First-principles data

interstitial H near the interface of Al2O3 on GaN(0001) (1.3 Å into the GaN from interface 1, the Ga face, (0001), of GaN against Al2O3, bonded to 1 N at charge +1, bonded to 1 Ga at charge -1) was studied in r²SCAN (remark: one site in one model; shallow levels aren't counted; its depth differs with its charge), where its preferred charge state in the p-type limit (Fermi level at the GaN VBM) equals 1 e and its stable charge state at the CBM of GaN equals -1 e. Within r²SCAN, nitrogen substituting for oxygen in amorphous gallium zinc oxide with Ga:Zn = 1:5 (O site with Ga–O = 1.84 Å and Zn–O = 1.96, 2.06, 2.15 Å before defect formation) (remark: a learned potential made the glass; not checked against measurements, and a related check on crystals missed; a single hole may be bound too weakly; one site in one model) is found to have an effective two-electron correlation energy (U_eff) of 0.25 eV. an isolated pair of neutral Y and Pb atoms (lowest electronic state found, relative to the separate atoms) was studied in scalar-relativistic ωB97M-V (remark: not checked against measurements; lacks spin-orbit coupling, which matters here), where its interaction energy at a separation of 1.1 Å equals 189.0 eV, its interaction energy at a separation of 1.2 Å equals 126.9 eV, its interaction energy at a separation of 1.3 Å equals 86.55 eV, its interaction energy at a separation of 1.4 Å equals 59.52 eV, its interaction energy at a separation of 1.5 Å equals 40.91 eV and its interaction energy at a separation of 1.6 Å equals 27.89 eV. The point defect Si_{i} in orthorhombic IrSi [No. 62] was studied in PBEsol (remark: the same calculation in r2SCAN missed its lab check on diffusion in compounds; the perfect crystal would probably distort at 0 K; the crystal distorts easily, so it may depend on the cell; may not be converged with the cell's size), where its b-axis diffusion activation energy, E_f + E_m, stoichiometric crystal at 300 °C equals 3.44 eV and its c-axis diffusion activation energy Q, E_f + E_m, stoichiometric composition at 300 °C equals 3.44 eV. the gas-phase dissociative electron attachment e⁻ + In(allyl) → In⁻ + allyl was studied in ωB97M-V//ωB97X-D3(BJ) (remark: not checked against measurements; a structure keeps a stray imaginary mode; an atom's spin-orbit lowering may be too small), where its 0 K thermochemical threshold energy equals 1.64 eV. Within r²SCAN, an O atom (bonded to 1 Ga and 2 Zn; 3.68 Å from the defect) at interstitial H (charge -1; as H on metal; nearest metals Ga at 1.7 Å, Zn at 1.8 Å, Zn at 2.6 Å, In at 3.0 Å and Ga at 3.1 Å) in amorphous InGaZnO4 (cooled at 270 K/ps) (remark: such values missed their lab check; a learned potential made the glass; usually not the lowest form at this charge; the sign means little, as η is near 1) is found to have a nuclear quadrupole coupling constant C_Q of ¹⁷O of 4.73 MHz and an electric-field-gradient (EFG) asymmetry η of 0.96. Within r²SCAN + T-matrix and Boltzmann transport, the point defect Ta_{C} in 3C-SiC [No. 216] (+3 charge state, Ta relaxes to an interstitial-like position next to the vacated site, phonon scattering by free carriers not included) (remark: this method missed its lab check on dopants that give free carriers; the defect's scattering is probably a little low; may not be converged in the phonon mesh; rough, as it's largely extrapolated to long waves) is found to have a phononic thermal conductivity at room temperature with 1 × 10²¹ defects per cubic centimetre of 34.0 W m⁻¹ K⁻¹. The band of the bend of SiH bonded to C and two Si (the lower in wavenumber of 2 such; one mode per cell) at the reacting site after the step SiH4(g) → SiH3* + H* (at the two atoms of one dimer (bare Si and bare C)) on clean Si(001)-2×1 (2.4 nm² cell) was studied in rev-vdW-DF2 (remark: not checked against measurements; the product may have lower forms), where its IR intensity per cell with the field normal to the surface equals 0.0 km/mol. Within B2GP-PLYP-D3(BJ)//ωB97X-D3(BJ), gaseous AsH2(OEt) (name: ethoxyarsine) (remark: not checked against measurements; the ion is at best metastable) is found to have an adiabatic electron affinity of -0.40 eV and a vertical electron detachment energy of the anion of 0.73 eV. Within LAK on r²SCAN geometries, an In atom (neighbours O at 2.08, 2.10, 2.12, 2.18, 2.21 and 2.51 Å; nearest metal Ga at 2.80 Å; 2.24 Å from the defect) at an O vacancy (charge +1; the missing O was bonded to 1 In and 2 Ga; nearest metals Ga at 1.5 Å, Ga at 1.8 Å, In at 2.2 Å, Ga at 3.4 Å and In at 3.4 Å) in amorphous In-Ga-Zn oxide (In:Ga:Zn = 1:4:1) (remark: not checked against measurements; a learned potential made the glass; the isotropic part lacks core polarization; this form is never the stable one in HSE06) is found to have a ¹¹⁵In isotropic hyperfine coupling constant of -42.2 MHz, a principal hyperfine parameter A_ii of ¹¹⁵In (smallest in magnitude) of -41.0 MHz, a ¹¹⁵In hyperfine coupling tensor principal component (intermediate in magnitude) of -42.0 MHz and a principal value of A(¹¹⁵In) with the largest magnitude of -43.5 MHz. Within ωB97X-D3(BJ), gaseous ReBr2⁺ (quintet, cation of: rhenium dibromide) is found to have a rhenium–bromine distance (centre to ligand) of 2.294 angstrom and a bromine–rhenium–bromine angle of 118 °. The point defect Va_{Ni} in orthorhombic Al3Ni [No. 62] was studied in RPBE + transition-state theory with r²SCAN vibrations (remark: the same calculation in r2SCAN missed its lab check on diffusion in compounds), where its log10 of the defect diffusion coefficient along the b axis in cm²/s at 300 °C equals -18.7. A Ga atom (bonded to 4 O at 1.83 to 1.85 Å) in amorphous form of Ga2O3 (defect-free, melt-quenched sample 2) was studied in LAK on r²SCAN geometries (remark: such values missed their lab check; a learned potential made the glass), where its ⁷¹Ga quadrupole coupling constant (C_Q) equals 12.9 MHz. Rh(CH2CHCH2)3 + Al(CH3)3 → Rh(CH2CHCH2)2(CH3) + Al(CH2CHCH2)(CH3)2 (gas-phase ligand exchange) was studied in transition-state theory with Eckart tunneling on PW6B95-D3(BJ)//ωB97X-D3(BJ) (remark: not checked against measurements; part of the path wasn't followed, so the barrier may be higher; a lower saddle may exist), where its log10 of the high-pressure-limit rate constant (cm³ molecule⁻¹ s⁻¹) at 100 °C equals -24.0, its log10 of the high-pressure-limit rate constant (cm³ molecule⁻¹ s⁻¹) at 200 °C equals -22.4, its log10 of the high-pressure-limit rate constant (cm³ molecule⁻¹ s⁻¹) at 300 °C equals -21.4 and its log10 of the high-pressure-limit rate constant (cm³ molecule⁻¹ s⁻¹) at 400 °C equals -20.6. Within r²SCAN+rVV10, a bilayer of α-In2Se3 (fourfold side up) on α-In2Se3 (fourfold side down) in AbBcA BaCcB stacking (under a vertical pressure of 1 GPa, sites lettered from the bottom, anions in capitals) (remark: not checked against measurements; a layer's own planes slip at some shifts, so it may keep its form only by symmetry) is found to have an interlayer distance between facing atomic planes of 2.898 angstrom, a dipole potential step (upper vacuum relative to lower vacuum) of 26.6 mV, a rigid-layer shear mode frequency of 15.2 cm-1, an interlayer breathing frequency ω_LB in the rigid-layer model of 26.7 cm-1, a site-averaged interlayer electrostatic potential difference φ_upper − φ_lower of 26.0 mV and an electron transfer between the layers (positive when the upper layer gains electrons) of -1.03 ×10¹² cm⁻². the calcium–rhenium neutral-atom pair in isolation (lowest electronic state found, head-on collision, vs. center-of-mass energy) was studied in scalar-relativistic CCSD(T) (remark: not checked against measurements; lacks spin-orbit coupling, which matters here), where its turning-point distance for a collision energy of 3 eV equals 1.920 angstrom, its turning-point distance for a collision energy of 10 eV equals 1.605 angstrom, its turning-point distance for a collision energy of 30 eV equals 1.354 angstrom and its turning-point distance for a collision energy of 100 eV equals 1.079 angstrom. The reaction N-H* + GeCl4 → N-GeCl3* + HCl on a-Si3N4 surface bearing 4.3 NH2 groups and 4.3 NH groups per nm² (1.16 nm² supercell, gas pressure 10 Pa) was studied in transition-state theory on r²SCAN+rVV10 (remark: this method missed its lab check on sticking probabilities; includes a surface proton's move; its edge-sharing tetrahedra may be unusually reactive; one patch of a glass that a learned potential made; the adsorbed by-product has given its proton to another atom; the slab has a lower form), where its log₁₀ of the net reaction rate per surface site (s⁻¹) at 150 °C, side reactions ignored equals 2.7, its log₁₀ of the net reaction rate per surface site (s⁻¹) at 250 °C, side reactions ignored equals 2.0, its log₁₀ of the net reaction rate per surface site (s⁻¹) at 350 °C, side reactions ignored equals 1.5 and its log₁₀ of the net reaction rate per surface site (s⁻¹) at 450 °C, side reactions ignored equals 1.2. the aqueous cleavage of the Ti-N bond of Ti(OH)3-NHTi(OH)3 (a cluster model of the oxidised surface of a nitride of Ti) by HO2⁻ (keeping its O-O bond) (microsolvated by 3 extra waters, 1 mol/L etchant, metal binds the entering ligand first) was studied in LC-ωPBE-D3(BJ)/SMD//B3LYP-D4 (remark: this method missed its lab check; a lower path may exist; the metal has fewer neighbors than in many solids, so may react far more easily than its film; the metal may hold too few waters; ωB97M-V's barriers on metals are below measured ones; forms with a further bridge, which can be much lower, were left out), where its Δ‡G at 25 °C (greatest increase from the reactants or any preceding local minimum, counting those off the path) equals 42.3 kJ/mol and its per-bond log10 TST rate (rate in s⁻¹) for 1 M etchant at T = 25 °C equals 5.4. Cu(111)-supported Pd6 cluster (no reaction with the surface) was studied in RPBE (remark: the same calculation in r2SCAN+rVV10 missed its lab check; a larger cell may hold a lower, longer shape), where its energy of the heaped or upright form less the flat-lying form equals 0.74 eV. The point defect H_{i} in cubic diamond (C) (charge state q = 0, spin S = 1/2, defect density 1×10²⁰ cm⁻³) was studied in r²SCAN + T-matrix and Boltzmann transport (remark: this method missed its lab check; leaves out scattering by the defect's spin or reorientation), where its lattice thermal conductivity at room temperature with a boundary scattering length of 20 nm equals 68.7 W m⁻¹ K⁻¹, its lattice thermal conductivity at room temperature with a boundary scattering length of 100 nm equals 221 W m⁻¹ K⁻¹ and its lattice thermal conductivity at room temperature with a boundary scattering length of 1000 nm equals 607 W m⁻¹ K⁻¹. Within B2GP-PLYP-D3(BJ)//ωB97X-D3(BJ), the gas-phase dissociative electron attachment e⁻ + BHMeCl → BHCl⁻ + CH3 (remark: not checked against measurements) is found to have a 0 K thermochemical threshold energy of 3.89 eV. Within r²SCAN + spin-orbit coupling + Boltzmann transport with a constant mean free path, ThCr2Si2-type YIr2Si2 (structure optimized with r2SCAN) (remark: the same calculation in r2SCAN missed its lab check) is found to have a low-field ordinary Hall constant at 295 K for a field applied along the a direction (positive if hole-like) of 4.12 ×10⁻¹⁰ m³/C, an ordinary Hall coefficient R_0 in the low-field limit (T = 295 K, H ∥ c, negative for electrons) of 2.50 ×10⁻¹⁰ m³/C and an ordinary ⟨R_H⟩ (295 K, B → 0, orientation average) of 3.58 ×10⁻¹⁰ m³/C. Within r²SCAN, B on Al's site next to O on N's site in wurtzite AlN [P63mc] (charge +1) (remark: such values missed their lab check) is found to have an initial-state N 1s BE shift vs. pristine bulk (one atom at 2.1 Å from the defect center, lower-valued of 2 distinct environments there) of 1.27 eV, an initial-state N 1s core-level binding energy shift relative to the pristine crystal, averaged over 2 atoms at 2.1 Å from the defect center (higher value of 2 inequivalent site types at that distance) of 1.35 eV, an initial-state E_B(defective) − E_B(pristine) for N 1s, averaged over 2 atoms 3.8 Å from the defect center of 0.37 eV and an initial-state E_B(defective) − E_B(pristine) for N 1s, averaged over 2 atoms 4.1 Å from the defect center of 0.34 eV. An O atom (bonded to 4 Zn; 2.95 Å from the defect) at interstitial H (charge +1; as a hydroxyl; nearest metals Zn at 2.3 Å, Zn at 2.4 Å, Zn at 2.4 Å, Zn at 2.5 Å and Zn at 2.9 Å) in amorphous ternary oxide containing indium and zinc in a mole ratio of 1 to 5 was studied in r²SCAN (remark: such values missed their lab check; a learned potential made the glass; includes a lasting rearrangement of the glass), where its nuclear quadrupole coupling constant C_Q of ¹⁷O equals 2.55 MHz and its electric-field-gradient (EFG) asymmetry η equals 0.79. Within rev-vdW-DF2, Al substituting for one Si atom in the top layer of the Co/Si-terminated CoSi(100) surface (remark: this method missed its lab check on pure metals; the clean slab may be magnetic) is found to have a reaction energy ΔE for host + Al(s) → Al-substituted host + Si(s) of 0.16 eV. the reactant complex of the gas-phase ligand exchange Cu(Me-amd) + SiH3N(CH3)2 → Cu(N(CH3)2) + SiH3N(C(CH3)(NCH3))(CH3) (singlet; Me-amd: N,N'-dimethylacetamidinate) was studied in ωB97M-V//ωB97X-D3(BJ) (remark: not checked against measurements), where its relative enthalpy at 298 K (vs. separated reactants) equals -115.7 kJ/mol. An O atom (bonded to C; O-C 1.20 Å) of intact adsorbed CoCp(CO)2 on Ir(111)-(2×2)-O (θ = 1/4, fcc sites) (adsorbed at an areal density of 0.98/nm²) was studied in r²SCAN ΔSCF on r²SCAN+rVV10 geometries (remark: its lab check passed, but had no case like this; partly dissociated, with a bond stretched by over 18%; at best metastable, as a reacted form is lower; a bond of the surface opens), where its O 1s core-level binding energy relative to E_F (calibrated against one experimental peak) equals 529.86 eV. Within a collision-limit estimate on ωB97M-V//PBE0-D3(BJ), the gas-phase reaction ZnHI → ZnI + H (remark: not checked against measurements) is found to have an upper bound on log10(k∞/s⁻¹) at 200 °C of -19.1, an upper bound on log10(k∞/s⁻¹) at 300 °C of -12.9 and an upper bound on log10(k∞/s⁻¹) at 400 °C of -8.5. COH* on Al-terminated Al3Ta(110) was studied in optB88-vdW//rev-vdW-DF2 (remark: the same calculation in rev-vdW-DF2 missed its lab check), where its formation energy referenced to gas-phase CH4, H2O and H2 equals 2.33 eV. Within BEEF-vdW on rescaled rev-vdW-DF2 geometries, Nb in place of one Al atom 2.8 Å below the Al-terminated RuAl(100) surface (remark: the same calculation in rev-vdW-DF2 missed its lab check on pure metals) is found to have a reaction energy ΔE for host + Nb(s) → Nb-substituted host + Al(s) of 0.07 eV and an energy change on moving the impurity to this site from an equivalent site 5.8 Å below the surface of 0.21 eV. polar orthorhombic (Pca21) Hf0.5Zr0.5O2 with Sc on 6.25% of the cation sites and Ta on 6.25% of the cation sites (stress-free, one quasi-random Hf14Zr14Sc2Ta2O64 cell, uniform polarization reversal through the tetragonal structure) was studied in r²SCAN+rVV10 (remark: not checked against measurements), where its activation barrier for ferroelectric switching equals 63.5 meV per formula unit, its energy difference between the reversed and initial states at fixed dopant positions equals -1.2 meV per formula unit and its spontaneous polarization P_s (half the switched charge along c) equals 54.0 μC/cm². wurtzite-type AlN with boron substituted on 8.33% and lutetium on 8.33% of the cation sites (fully relaxed, single Al40B4Lu4N48 SQS) was studied in PBEsol (remark: not checked against measurements), where its lattice constant a equals 3.126 angstrom and its unit-cell parameter c equals 4.952 angstrom.